{"formula": "Dy2Te4O11", "sg": "C2/c", "xc": "DFT (r2SCAN)", "bulk/shear modulus ratio": 1.49, "longitudinal acoustic velocity [km s⁻¹]": 4.19, "sound velocity vT (shear mode) [km s⁻¹]": 2.50, "average sound speed v_avg [km s⁻¹]": 2.76, "T_Debye [K]": 337, "theoretical minimum κL [W m⁻¹ K⁻¹]": 0.86}
{"formula": "Nd4PdO7", "sg": "P-1", "xc": "DFT (r2SCAN)", "bulk/shear modulus ratio": 2.38, "longitudinal acoustic velocity [km s⁻¹]": 5.45, "sound velocity vT (shear mode) [km s⁻¹]": 2.83, "average sound speed v_avg [km s⁻¹]": 3.16, "T_Debye [K]": 382, "theoretical minimum κL [W m⁻¹ K⁻¹]": 1.0}
{"formula": "MgInGaF6", "sg": "P312", "xc": "DFT (r2SCAN)", "bulk/shear modulus ratio": 2.79, "longitudinal acoustic velocity [km s⁻¹]": 4.03, "sound velocity vT (shear mode) [km s⁻¹]": 1.99, "average sound speed v_avg [km s⁻¹]": 2.23, "T_Debye [K]": 265, "theoretical minimum κL [W m⁻¹ K⁻¹]": 0.71}
{"formula": "Nb2PtSe6", "sg": "C2/m", "xc": "r2SCAN+rVV10", "remark": "metallic, and in good metals electrons carry most of the heat", "bulk/shear modulus ratio": 1.87, "longitudinal acoustic velocity [km s⁻¹]": 3.18, "sound velocity vT (shear mode) [km s⁻¹]": 1.78, "average sound speed v_avg [km s⁻¹]": 1.98, "T_Debye [K]": 209, "theoretical minimum κL [W m⁻¹ K⁻¹]": 0.47}
{"formula": "ordered Hf0.5Zr0.5AuGa", "sg": "P-6m2", "xc": "DFT (r2SCAN)", "remark": "metallic, and in good metals electrons carry most of the heat", "bulk/shear modulus ratio": 2.08, "longitudinal acoustic velocity [km s⁻¹]": 4.37, "sound velocity vT (shear mode) [km s⁻¹]": 2.37, "average sound speed v_avg [km s⁻¹]": 2.64, "T_Debye [K]": 298, "theoretical minimum κL [W m⁻¹ K⁻¹]": 0.73}
{"formula": "Sr2AgF6", "sg": "P-1", "xc": "DFT (r2SCAN)", "bulk/shear modulus ratio": 2.13, "longitudinal acoustic velocity [km s⁻¹]": 4.52, "sound velocity vT (shear mode) [km s⁻¹]": 2.43, "average sound speed v_avg [km s⁻¹]": 2.71, "T_Debye [K]": 324, "theoretical minimum κL [W m⁻¹ K⁻¹]": 0.84}
{"formula": "Ni3Pt", "sg": "Pnma", "xc": "DFT (r2SCAN)", "remark": "metallic, and in good metals electrons carry most of the heat", "bulk/shear modulus ratio": 2.36, "longitudinal acoustic velocity [km s⁻¹]": 5.07, "sound velocity vT (shear mode) [km s⁻¹]": 2.64, "average sound speed v_avg [km s⁻¹]": 2.95, "T_Debye [K]": 384, "theoretical minimum κL [W m⁻¹ K⁻¹]": 1.1}
{"formula": "TiIrGa2", "sg": "Cmcm", "xc": "DFT (r2SCAN)", "remark": "metallic, and in good metals electrons carry most of the heat", "bulk/shear modulus ratio": 3.61, "longitudinal acoustic velocity [km s⁻¹]": 4.64, "sound velocity vT (shear mode) [km s⁻¹]": 2.09, "average sound speed v_avg [km s⁻¹]": 2.36, "T_Debye [K]": 281, "theoretical minimum κL [W m⁻¹ K⁻¹]": 0.79}
{"formula": "RbPbLaCl6", "sg": "P-31c", "xc": "r2SCAN+rVV10", "bulk/shear modulus ratio": 3.54, "longitudinal acoustic velocity [km s⁻¹]": 2.48, "sound velocity vT (shear mode) [km s⁻¹]": 1.12, "average sound speed v_avg [km s⁻¹]": 1.27, "T_Debye [K]": 115, "theoretical minimum κL [W m⁻¹ K⁻¹]": 0.24}
{"formula": "Fe2Co4GaSi", "sg": "R-3m", "xc": "DFT (r2SCAN)", "remark": "metallic, and in good metals electrons carry most of the heat", "bulk/shear modulus ratio": 1.90, "longitudinal acoustic velocity [km s⁻¹]": 6.75, "sound velocity vT (shear mode) [km s⁻¹]": 3.75, "average sound speed v_avg [km s⁻¹]": 4.18, "T_Debye [K]": 557, "theoretical minimum κL [W m⁻¹ K⁻¹]": 1.6}
{"formula": "SrPdSn2Si", "sg": "I4mm", "xc": "DFT (r2SCAN)", "remark": "metallic, and in good metals electrons carry most of the heat", "bulk/shear modulus ratio": 2.37, "longitudinal acoustic velocity [km s⁻¹]": 4.16, "sound velocity vT (shear mode) [km s⁻¹]": 2.16, "average sound speed v_avg [km s⁻¹]": 2.42, "T_Debye [K]": 252, "theoretical minimum κL [W m⁻¹ K⁻¹]": 0.58}
{"formula": "CoPt6Zn", "sg": "P4/mmm", "xc": "DFT (r2SCAN)", "remark": "metallic, and in good metals electrons carry most of the heat", "bulk/shear modulus ratio": 2.93, "longitudinal acoustic velocity [km s⁻¹]": 4.37, "sound velocity vT (shear mode) [km s⁻¹]": 2.12, "average sound speed v_avg [km s⁻¹]": 2.38, "T_Debye [K]": 290, "theoretical minimum κL [W m⁻¹ K⁻¹]": 0.80}